Calculated properties

gaseous ZrClBr, name: bromochlorozirconium | binary-encounter-Bethe (BEB) theory on G0W0 levels//ωB97X-D3(BJ) (remark: not checked against measurements) | Maxwellian electron-impact ionization rate coefficient at T_e = 2 eV: 8.6e-16 m³/s | Maxwellian electron-impact ionization rate coefficient at T_e = 3 eV: 5.3e-15 m³/s | Maxwellian electron-impact ionization rate coefficient at T_e = 5 eV: 2.8e-14 m³/s | Maxwellian electron-impact ionization rate coefficient at T_e = 10 eV: 1.2e-13 m³/s
TiN(111), with a full layer of NH in the places of the next N, band of the antisymmetric Ti-N stretch of NH bonded to three Ti (mixed with the Ti-N stretch of NH bonded to three Ti; 19 modes per cell), 0.9 nm² cell | r2SCAN+rVV10 (remark: not checked against measurements; an idealized termination; less sure, as it couples to atoms that were held) | per-cell infrared absorption intensity for light polarized normal to the surface: 0.0 km/mol
clean MgO(100), band of the O-Si stretch of Si bonded to three C and O (one mode per cell) at the reacting site after the step SiMe3(NMe2) → SiMe3* + NMe2*, supercell cross-section 1.4 nm² | r2SCAN+rVV10 (remark: not checked against measurements; the product may have lower forms) | per-cell infrared absorption intensity for light polarized normal to the surface: 34 km/mol
amorphous phase of InGaZnO4 (3 K/ps quench), In atom (bonded to 6 O; 3.89 Å from the defect) at an O vacancy with one H 2.2 Å away (charge -1; as H on metal; the missing O was bonded to 2 Ga and 1 Zn; the metals nearest to the vacant site are Ga at 1.6 Å, Ga at 1.6 Å, Zn at 2.1 Å, Ga at 3.2 Å and Zn at 3.4 Å) | HSE06 on r2SCAN geometries (remark: such values missed their lab check, which had only other elements; a learned potential made the glass; metals trap two of the electrons, and in HSE06 such forms are almost never as stable as charge +1) | ¹¹⁵In C_Q: -201 MHz
the reaction N2H4* → NH2NH* + H* on Ir(211) precovered with 12.8 F per nm², 1.09 nm² cell | harmonic transition-state theory on rev-vdW-DF2 (remark: this method missed its lab check on clean surfaces' barriers; the layer rearranges into a higher form than its reference, and a lower one may exist) | decadic logarithm of the forward rate coefficient in s⁻¹ at 200 °C: -3.1 | decadic logarithm of the forward rate coefficient in s⁻¹ at 300 °C: -0.2 | decadic logarithm of the forward rate coefficient in s⁻¹ at 400 °C: 1.8
GaAlAs2 (P-4m2) with Si on 6.25% of the Ga sites (6.8×10²⁰ cm⁻³), ordered alloy, periodic array of neutral dopants, at the undoped r2SCAN lattice, no spin-orbit coupling | LAK on r2SCAN geometries (remark: not checked against measurements) | energy of the zone-centre electron valley measured from the conduction-band edge, without doping: 0.143 eV | conduction valley shift (E_Γ − E_c)_doped − (E_Γ − E_c)_undoped: 0.009 eV | energy of the electron valley a fraction 0.94 from Γ toward M, referenced to the CBM, undoped host: 0.248 eV | Δ(E_valley − E_CBM) on doping for the conduction valley at fraction 0.94 from Γ toward M: 0.036 eV
V_As with 2 H added near the interface of Al2O3 on As-terminated GaAs(001), interface 1 (Al2O3 on the upper As-terminated GaAs(001) face), 0.7 Å into the GaAs | r²SCAN (remark: one site in one model; includes a wider rearrangement of the stack; the defect moves or rebonds away from this site; not checked against measurements) | defect passivation energy with a reservoir of H2 molecules and a mid-gap Fermi level in GaAs (negative for an exothermic reaction): -0.99 eV
Si(100)-(2×1), with one NH2 and one H on each dimer, and every NH2 on the same side of the row, band of the skeletal bend at N bonded to two C and Hf (mixed with the skeletal bend at Hf bonded to five N; 3 modes per cell) at the reacting site after the step N-H* + Hf(NEtMe)4 → N-Hf(NEtMe)3* + HNEtMe, 1.2 nm² cell | GGA-PBEsol (remark: not checked against measurements; the product may have lower forms; rough, from few k-points) | in-plane IR intensity per cell (x + y): 31 km/mol